First-principles data

| Compound | Case | Theory | Remark | Adsorption energy prior to reaction (negative values indicate binding) [eV] | E(separated products) − E(separated reactants) [eV] | ΔE_rxn (separated reactants → separated products, best site found) [eV] | ΔE (separated reactants → adsorbed products, before desorption) [eV] | ΔE for desorption of the volatile product [eV] |
|---|---|---|---|---|---|---|---|---|
| (101)-oriented alpha-cristobalite SiO2 with a silanol number of 4.9 OH/nm2 (all single silanols) | reaction O-SiH(NMe2)2* + Me2NNH2 → O-SiH(NMe2)(NHNMe2)* + HNMe2 (co-reactant's ligand exchange; following O-H* + SiH(NMe2)3 → O-SiH(NMe2)2* + HNMe2; the grafted Si is bonded to one O of the surface), simulation cell of area 1.63 nm² | RPBE//r²SCAN+rVV10 | not checked against measurements | -0.33 | 0.17 | -0.02 | 0.06 | 0.11 |